MgHfZr6 in #123, substitutional Mn impurity at the Zr site (MnZr) (next to 4 Hf and 8 Zr), 1-in-24 replacement by r2SCAN (remark: doubtful) → net spin magnetisation per cell 3.78 Bohr magnetons
Y3PO3 in P-1, F substituting for O (site 3 of 3), 1 in 12 by LDA (remark: doubtful) → net spin magnetisation per cell 0.484 Bohr magnetons, largest atomic spin magnetic moment 0.040 Bohr magnetons
Fe7Co in #47, neutral vacant Fe site (VFe) (site 1 of 5), 32-atom simulation cell by vdW-DF2 (remark: doubtful) → net spin magnetisation per cell 70 Bohr magnetons
CdAl2SnO6 in R3, neutral Al vacancy (site 1 of 2), 40-atom cell by r2SCAN → net spin magnetisation per cell 3 Bohr magnetons, largest atomic spin magnetic moment 0.511 Bohr magnetons
Mg2V2O7 in #12, neutral vacant O site (Va_O) (4-fold site), 33-atom simulation cell by SOGGA → net spin magnetisation per cell 2 Bohr magnetons, largest atomic spin magnetic moment 0.753 Bohr magnetons
CaV2O5 in #11, substitutional Pb impurity at the vanadium site (Pb_V), 1-in-8 replacement by r2SCAN+rVV10 → net spin magnetisation per cell 3 Bohr magnetons, largest atomic spin magnetic moment 0.766 Bohr magnetons
MgAl2O4 in #141, substitutional Pd impurity at the Mg site (PdMg), 1-in-4 replacement by LAK → net spin magnetisation per cell 2 Bohr magnetons, largest atomic spin magnetic moment 1.303 Bohr magnetons
cubic perovskite SrFeO3, substitutional Hf impurity at the Sr site (HfSr), 1-in-7 replacement by HSE06 → net spin magnetisation per cell 30 Bohr magnetons, largest atomic spin magnetic moment 3.853 Bohr magnetons
Hf3PtS8 in #12, substitutional Bi impurity at the S site (BiS) (site 3 of 4), 1-in-24 replacement by LDA (remark: doubtful: the k-mesh, or the interpolation on it, may be too coarse) → net spin magnetisation per cell 0.333 Bohr magnetons, largest atomic spin magnetic moment 0.056 Bohr magnetons
Y2Sc5InN8 in R3m, neutral Y vacancy (site 2 of 2), 48-atom cell by PBEsol (remark: doubtful) → net spin magnetisation per cell 0.957 Bohr magnetons
TlMnAlF6 in #149, substitutional O impurity at the F site (OF), 1-in-18 replacement by LDA → net spin magnetisation per cell 14 Bohr magnetons, largest atomic spin magnetic moment 4.858 Bohr magnetons
chalcopyrite ZnSiP2 in #122, substitutional Bi impurity at the Si site (BiSi), 1-in-8 replacement by HSE06 (remark: doubtful) → net spin magnetisation per cell 0.500 Bohr magnetons, largest atomic spin magnetic moment 0.050 Bohr magnetons
Rb2KTlI4 in #10, neutral vacant Tl site (VTl), 32-atom simulation cell by DD-r2SCANH → net spin magnetisation per cell 1 Bohr magnetons, largest atomic spin magnetic moment 0.110 Bohr magnetons
Ba3V4O13 in C2/c, H substituting for O (site 1 of 7), 1 in 26 by PBEsol → net spin magnetisation per cell 1 Bohr magnetons, largest atomic spin magnetic moment 0.307 Bohr magnetons
CsNaPH in P3m1, Mg substituting for Na, 1 in 9 by PBEsol+D3(BJ) → net spin magnetisation per cell 0.926 Bohr magnetons, largest atomic spin magnetic moment 0.261 Bohr magnetons
wurtzite ZnS in P63mc, Cr substituting for Zn, 12.5% Cr by MS1 → net spin magnetisation per cell 4 Bohr magnetons, largest atomic spin magnetic moment 3.579 Bohr magnetons
RaSrBr4 in #166, substitutional Bi impurity at the Sr site (BiSr), 1-in-4 replacement by rSCAN → net spin magnetisation per cell 1 Bohr magnetons, largest atomic spin magnetic moment 0.623 Bohr magnetons
Rb2GeCl4Br2 in #139, substitutional Te impurity at the Cl site (TeCl), 1-in-16 replacement by LDA → net spin magnetisation per cell 1 Bohr magnetons, largest atomic spin magnetic moment 0.383 Bohr magnetons
ordered CdSe0.125Te0.875 in #156, substitutional Bi impurity at the Te site (BiTe) (site 1 of 7), 1-in-21 replacement by PBEsol (remark: doubtful: the moment doesn't fit the electron count, so bands are partly filled on this k-mesh) → net spin magnetisation per cell 0.550 Bohr magnetons, largest atomic spin magnetic moment 0.121 Bohr magnetons
WSTe, neutral W on the Te site (WTe) in a sheet, 48-atom simulation cell by LDA → net spin magnetisation per cell 2 Bohr magnetons, largest atomic spin magnetic moment 1.179 Bohr magnetons
ordered Cd0.8Zn0.2Se0.2Te0.8 in #119, neutral Te on the Cd site (TeCd) (next to 2 Se and 2 Te), 30-atom simulation cell by optB88-vdW (remark: doubtful: the moment doesn't fit the electron count, so bands are partly filled on this k-mesh) → net spin magnetisation per cell 1.552 Bohr magnetons, largest atomic spin magnetic moment 0.421 Bohr magnetons
K7NbAs4 in #31, neutral vacant K site (VK) (11-fold site), 24-atom simulation cell by MS1 → net spin magnetisation per cell 1 Bohr magnetons, largest atomic spin magnetic moment 0.108 Bohr magnetons
double perovskite Ba2CdWO6 in #225, substitutional Ga impurity at the Cd site (GaCd), 1-in-4 replacement by r2SCAN+D3(BJ) → net spin magnetisation per cell 1 Bohr magnetons, largest atomic spin magnetic moment 0.169 Bohr magnetons
LaAlGeO5 in #15, neutral vacant La site (VLa), 32-atom simulation cell by r2SCAN+rVV10 → net spin magnetisation per cell 3 Bohr magnetons, largest atomic spin magnetic moment 0.721 Bohr magnetons
ordered ZnS0.5Se0.5 in #6, substitutional Sb impurity at the S site (SbS) (site 1 of 3), 1-in-6 replacement by mBJ (remark: doubtful) → net spin magnetisation per cell 0.333 Bohr magnetons, largest atomic spin magnetic moment 0.097 Bohr magnetons
TlO4Br in #62, substitutional Cd impurity at the Tl site (CdTl), 1-in-4 replacement by HSE06 (remark: doubtful) → net spin magnetisation per cell 0.000 Bohr magnetons, largest atomic spin magnetic moment 0.000 Bohr magnetons
In3GaAl4As8 in Cm, Si substituting for In (site 3 of 3), 1 in 6 by r2SCAN+rVV10 (remark: doubtful: the moment doesn't fit the electron count, so bands are partly filled on this k-mesh) → net spin magnetisation per cell 0.551 Bohr magnetons, largest atomic spin magnetic moment 0.097 Bohr magnetons
Mg3Zn4S7 in #8, neutral vacant Zn site (VZn) (site 2 of 4), 42-atom simulation cell by mBEEF → net spin magnetisation per cell 2 Bohr magnetons, largest atomic spin magnetic moment 0.270 Bohr magnetons
In2Al4P3Sb3 in P3m1, Si substituting for In (next to 3 P and 1 Sb), 1 in 8 by r2SCAN (remark: doubtful: the moment doesn't fit the electron count, so bands are partly filled on this k-mesh) → net spin magnetisation per cell 0.773 Bohr magnetons, largest atomic spin magnetic moment 0.095 Bohr magnetons
orthorhombic perovskite CaTiO3, substitutional Bi impurity at the Ti site (BiTi), 1-in-8 replacement by TM (remark: doubtful: the moment doesn't fit the electron count, so bands are partly filled on this k-mesh) → net spin magnetisation per cell 0.775 Bohr magnetons, largest atomic spin magnetic moment 0.157 Bohr magnetons
ordered Hg0.25Zn0.75S0.75Se0.25 in #156, substitutional Au impurity at the Zn site (AuZn) (site 6 of 6), 1-in-18 replacement by r2SCAN+D3(BJ) (remark: doubtful: the moment doesn't fit the electron count, so bands are partly filled on this k-mesh) → net spin magnetisation per cell 0.600 Bohr magnetons, largest atomic spin magnetic moment 0.160 Bohr magnetons
Ta2O5 in #65, substitutional Pd impurity at the Ta site (PdTa), with 8.33% palladium by DD-r2SCANH → net spin magnetisation per cell 1 Bohr magnetons, largest atomic spin magnetic moment 0.376 Bohr magnetons